Computed values

According to DFT-HSE06, Au adatom on free-standing monolayer TiS₃ (remark: such sites, shapes and spins missed their lab check) has a total spin magnetization for charge state +1 of 0.0 μB, a nearest-neighbor distance of the Au atom (to S) in the +1 charge state of 2.30 Å, a Δz of Au above the outermost atomic plane (q = +1) of 0.63 Å, a Bader charge of the Au atom in charge state +1 of 0.14 e, a total spin magnetization for charge state 0 of 1 μB and a nearest-neighbor distance of the Au atom (to S) in the 0 charge state of 2.30 Å.

According to r²SCAN+rVV10, the ligand transfer O* + NbCl5 → O-NbCl4* + Cl*, which hands Cl to a top Y atom (originally bonded to 5 O) on (111)-oriented bixbyite Y₂O₃ with a clean surface (1.94 nm² cell) (remark: not checked against measurements; the ligand ends on another atom) has a reaction energy from the separated reactants to the product of -4.32 eV and an E_rxn at the lowest-energy site found, separated reactants → product of -4.86 eV.

According to rev-vdW-DF2//r²SCAN+rVV10, the etch step *Ru + *Br → RuBr(g) (the Ru is an adatom, and takes Br from the terrace) on RuAl(110) with 1.0 bromine atoms per square nanometre on the terrace (1.00 nm² cell) (remark: not checked against measurements; its electronic state is in doubt; r2SCAN+rVV10's magnetism here may be an artefact; the open-shell product is less sure) has an effective barrier including desorption, defined as the largest rise from any state to a later state of 5.70 eV.

According to RPBE//rev-vdW-DF2, SiCl₂ on the Si-terminated (110) surface of Mo₃Si precovered with 4.4 Cl/nm² (1.35 nm² cell) (remark: the same calculation in rev-vdW-DF2 missed its lab check on clean surfaces) has an adsorption energy (negative values indicate binding) of -1.62 eV and an adsorption energy difference from the bare surface (positive if weaker) of 0.03 eV.

According to DFT-HSE06, W replacing Ga, plus added F, near the interface of an amorphous HfO₂ layer on amorphous InGaZnO₄ (6.1 Å into the amorphous InGaZnO4 from interface 1) (remark: one site in one model; includes a wider rearrangement of the stack; an unsure charge correction; not checked against measurements) has an E_b (positive if bound) vs. interstitial F 5.0 Å into amorphous InGaZnO₄, E_F at the valence band maximum of amorphous InGaZnO₄ of 0.17 eV, a F dissociation energy to interstitial F 5.0 Å into a-InGaZnO₄, E_F at mid-gap of a-InGaZnO₄ of 0.17 eV and an E_b (positive if bound) vs. interstitial F 5.0 Å into amorphous InGaZnO₄, E_F at the conduction band minimum of amorphous InGaZnO₄ of 0.17 eV.

At the harmonic transition-state theory on rev-vdW-DF2 level, the reaction Ru(C6H6)(tmm)* → Ru(C6H6)* + tmm* on Ru(0001) precovered with 10.1 H per nm² (1.59 nm² cell, tmm: trimethylenemethane) (remark: this method missed its lab check on clean surfaces' barriers; the barrier may be too high, as the path starts above the reactants' lowest state; the search may have missed a lower arrangement of the layer; the path may rise further; any barrier to entering the layer is left out; only an estimate, as no saddle converged; may be too fast, as any rise to the separated fragments isn't counted) shows a log10(s_r) at 300 °C, with s_r the reactive sticking coefficient without blocking by the layer of 0.0.

At the harmonic transition-state theory on RPBE//rev-vdW-DF2 level, the surface reaction cyclo[CH(O)CHCHCHCH](ads) → cyclo[CCHCH(O)CHCH](ads) + H(ads) on Rh(100) shows a log10(k_1/s⁻¹), forward step, T = 200 °C of 4.0, a log10(k_1/s⁻¹), forward step, T = 300 °C of 5.7, a log10(k_1/s⁻¹), forward step, T = 400 °C of 6.8 and a log10 of the reverse rate constant in s⁻¹ at 300 °C, per site at unit coverages of 9.2.

At the rev-vdW-DF2//r²SCAN+rVV10 level, the reaction O-H* + ZrBr4 → O-ZrBr3* + HBr (first ligand exchange) on hydroxylated α-Al₂O₃(0001) surface bearing 15.3 bridging OH per nm² (1.37 nm² cell) (remark: r2SCAN+rVV10 missed its lab check on barriers; a higher saddle may lie on the way; no saddle was found) shows an E(TS) − E(adsorbed reactants) of 1.33 eV.

At the CCSD(T)//ωB97X-D3(BJ) level, the gas-phase dissociation Ga(SiMe3)Cl2 → GaCl2 + SiMe3 (remark: not checked against measurements) shows a dissociation energy at 0 K of 3.19 eV.

At the DFT-r2SCAN level, an O atom (neighbours Ga at 1.84 Å (which has 4 O), Ga at 1.96 Å (5 O), In at 2.11 Å (5 O)) in amorphous In-Ga-Zn-O (In:Ga:Zn = 1:4:1) (defect-free, quenched sample 3) (remark: not checked against measurements; a learned potential made the glass) shows an initial-state O 1s binding energy relative to the average for oxygen in the defect-free film of -0.35 eV.

At the DD-r²SCAN level, a defect pair of a H interstitial defect and Ca incorporated on the Ga sublattice in beta-Ga₂O₃ (C2/m, No. 12) (on the Ga site with 6 O neighbours at a mean 2.00 Å, net spin 1 μB at charge +1 and 0 μB at charge 0) (remark: the carrier changes its orbital on the way; the host also self-traps holes; such barriers missed their lab check, and real ones can be far lower) shows a non-radiative hole-capture barrier by Marcus theory, starting from charge state 0 of 0.00 eV.

According to LAK on r²SCAN geometries, an O atom (bonded to 2 In and 2 Zn; 3.14 Å from the defect) at an O vacancy holding one H (charge +1; as H on metal; the missing O was bonded to 4 In; nearest metals In at 1.9 Å, In at 2.1 Å, In at 2.4 Å, In at 2.6 Å and In at 3.3 Å) in indium zinc oxide (amorphous, 2 In per 1 Zn) (remark: such values missed their lab check; a learned potential made the glass) has an oxygen-17 quadrupolar coupling C_Q of 2.16 MHz.

According to PBE0-D3(BJ)/SMD//B3LYP-D4, the aqueous cleavage of the Si-Cl bond of Si(SiH3)3-Cl (a cluster model of silicon after a halogen's etch) by F⁻ (4 further explicit waters, etchant at 1 mol/L, associative path) (remark: this method missed its lab check; no saddle was found, so a constrained structure stands in for it) has a ΔG_TS2 relative to the free reactants (Si-Cl breaking, T = 25 °C) of -15.8 kJ mol⁻¹.

At the DFT-PBEsol level, Mg- and Ta-codoped o-HfO₂ (Pca2₁), Mg at 3.12% and Ta at 6.25% of the cation sublattice (stress-free, one quasi-random Hf29Ta2MgO64 cell, single domain, axis 1 the long one and 3 along the polarization as counted from fluorite) (remark: not checked against measurements) shows a C11 of 379 GPa, a C22 of 392 GPa, a C33 of 383 GPa, a C23 of 127 GPa, a C13 of 112 GPa and a C12 of 147 GPa.

At the r²SCAN ΔSCF on HSE06 geometries level, an added F atom (bonded to 1 Al at 1.79 Å; 2.2 Å into the amorphous Al2O3 from the interface) at an As dangling bond (backed by two Ga and one In) with added F (charge -2; 0.7 Å into the amorphous Al2O3 from the interface) in a stack of Al₂O₃/In₀.₅Ga₀.₅As(110) stack (remark: atoms' shifts narrowly missed their lab check; one small model of the interface; the alloy is an ordered stand-in; the passivant doesn't stay bonded at the defect; the defect has rebonded away from its first site) shows a fluorine 1s core-electron binding energy (ref. In₀.₅Ga₀.₅As VBM, single-line experimental calibration) of 684.25 eV.

According to r²SCAN+rVV10, TiO₂ in the anatase structure with Ti-site substitution of 1 C per 16 f.u. (stress-free, space group P1, the ideal anatase cell's axes a ≤ b) (remark: not checked against measurements; the cell is polar, so this may be a frozen ferroelectric's response; includes local shifts around the defects) has an ionic polarization calculated from formal charges of 16.6 μC/cm2.

At the DFT-PBEsol level, the band of the antisymmetric C-H stretch of CH3 bonded to Al (2 modes per cell) at the reacting site after the step AlMe2(OiPr) → AlMe(OiPr)* + Me* on bare Mo(110) (1.1 nm² cell) (remark: such values missed their lab check in r2SCAN+rVV10; the product may have lower forms) shows an intensity-weighted ⟨ν̃_harm⟩ of 3032 cm^-1.

At the DFT-r2SCAN level, an O atom (bonded to 2 In and 2 Zn; 3.30 Å from the defect) at interstitial H (charge +1; as a hydroxyl; nearest metals Ga at 2.5 Å, In at 2.7 Å, Zn at 2.7 Å, Zn at 2.7 Å and Zn at 2.9 Å) in amorphous In-Ga-Zn-O (In:Ga:Zn = 1:1:2) (remark: not checked against measurements; a learned potential made the glass; without the cell's charged background, about 0.2 eV higher per unit of positive charge; with the core hole its sign may differ) shows an initial-state O 1s binding energy relative to the average for oxygen in the defect-free film of -0.12 eV and an initial-state O 1s core-level binding energy shift relative to the same atom in the defect-free structure of 0.06 eV.

At the DD-RSH-CAM level, Ag on Sb's site in rhombohedral Sb2Te3 (R-3m) shows a closest silver–tellurium distance, charge state -2 of 2.87 Å and an off-center distance of the Ag dopant, charge state -2 of 0.33 Å.

At the HSE06 (relaxed in HSE06) level, F occupying the oxygen site in amorphous 5:1:3 In-Ga-Zn oxide (at an O site originally bonded to Ga at 1.92 Å, Zn at 2.14 Å, In at 2.26 Å, In at 2.28 Å, Fermi level at the conduction band minimum, against ½F2 and ½O2) (remark: a learned potential made the glass; not checked against measurements; one site in one model) shows a ΔE_f (charge +1) of -1.00 eV.

According to ωB97M-V/C-PCM//B3LYP-D4, the aqueous cleavage of the Si-N bond of SiF2-NH in the ring SiF2NH(SiH2NH)3 (a cluster model of silicon nitride) by OH⁻ (3 further explicit waters, etchant at 1 mol/L, associative path) (remark: this method missed its lab check; in ωB97M-V/SMD it lies below a neighboring minimum, so is no barrier from that side) has a ΔG(TS2, 2 H transfers) vs. separated reactants at 25 °C of 21.3 kJ mol⁻¹ and a Gibbs free energy of TS3 (H transfer) relative to the separated reactants at 25 °C of 0.5 kJ mol⁻¹.

According to ωB97M-V/SMD//B3LYP-D4, the reaction in water with HF and SiF₃(Ge(GeH₃)₃) as reactants and SiF₄ and GeH(GeH₃)₃ as products (undissociated molecules at 1 mol/L in pure water, no explicit solvent) (remark: checked against only a few measurements; the continuum hydrates HF too weakly) has a reaction Gibbs energy Δ_rG at 25 °C of -99.6 kJ mol⁻¹ and a reaction energy (electronic, no ZPE or thermal corrections) of -86.1 kJ mol⁻¹.

According to HSE06 on r²SCAN geometries, an O atom (bonded to 3 Ga; 2.56 Å from the defect) at an O vacancy (charge 0; the missing O was bonded to 1 In and 2 Ga; nearest metals Ga at 1.6 Å, In at 1.7 Å, Ga at 2.8 Å, Ga at 3.2 Å and Ga at 3.6 Å) in amorphous In-Ga-Zn-O (In:Ga:Zn = 2:3:1) (remark: such values missed their lab check; a learned potential made the glass; includes a lasting rearrangement of the glass) has an oxygen-17 quadrupolar coupling C_Q of 3.64 MHz.

At the r²SCAN on r²SCAN+rVV10 geometries level, a W atom (in F4H3N2W; bonded to 4 F and 2 N, and to O of the surface) of the adsorbed product of the step O-WF5* + N2H4 → O-WF4(NHNH2)* + HF (earlier: WF6 binds at O-H and loses F as HF) on α-cristobalite SiO₂ (101) with silanol number α_OH = 4.9 nm⁻² (single silanols) (coverage 0.61 per nm²) (remark: the product may have lower forms; less sure, as electrons probably drifted into a level that the hole pulls down) shows a Bader charge on W in the core-hole state, including the charge of the hole of 2.97 e and an increase in the adsorbate's Bader electron population with the core hole (an overestimate of the charge transfer) of 0.34.